The band of the O-H stretch of weakly hydrogen-bonded OH bonded to Si (one mode per cell) at the reacting site before the step Al-O-H* + Hf(NMe2)4 → Al-O-Hf(NMe2)3* + HNMe2 (earlier: AlMe3 monomer binds at O-H and loses Me as CH4, then H2O replaces the grafted group's Me with OH, releasing CH4 (twice)) on α-cristobalite SiO2(101) surface with 4.9 single silanol groups per nm² (1.6 nm² cell) was studied in r2SCAN+rVV10 (remark: not checked against measurements), where its IR band intensity per simulation cell (electric field along the surface normal) equals 71 km/mol. Within DFT-PBEsol, the band of the bend of CH bonded to two C (the lower in wavenumber of 2 such; 2 modes per cell) at the reacting site after the step Si-H* + Ir(acac)3 → Si-Ir(acac)2* + Hacac on hydrogen-terminated silicon (100)-(2×1) with one hydrogen atom at each end of every dimer (1.2 nm² cell) (remark: not checked against measurements; the product may have lower forms) is found to have an IR band intensity per simulation cell (electric field along the surface normal) of 17 km/mol.